DFT results

DD-PBE0 gives oxygen vacancy in amorphous In–Ga–O (In:Ga = 1:1) (180-atom sample no. 5) (remark: a learned potential made the glass; not checked against measurements) a long-range migration enthalpy Em from the ground-state site, q = +2 of 0.89 eV. HSE06 (relaxed in HSE06) gives H interstitial in amorphous In-Ga-O (In:Ga = 3:1) (180-atom sample no. 4) (remark: a learned potential made the glass; the activation energy is too high, to judge by measurements) a long-range migration enthalpy Em from the ground-state site, q = +1 of 1.18 eV. DD-PBE0 predicts that interstitial H in amorphous Ga-Zn oxide (Ga:Zn = 1:1) (162-atom sample no. 2) (remark: a learned potential made the glass; the activation energy is too high, to judge by measurements) has a long-range migration enthalpy Em from the ground-state site, q = +1 of 1.28 eV. HSE06 (relaxed in HSE06) gives O-site vacancy in amorphous quaternary In–Ga–Zn–O, In:Ga:Zn = 2:1:1 (171-atom sample no. 6) (remark: a learned potential made the glass; not checked against measurements) a long-range migration enthalpy Em from the ground-state site, q = +2 of 1.14 eV.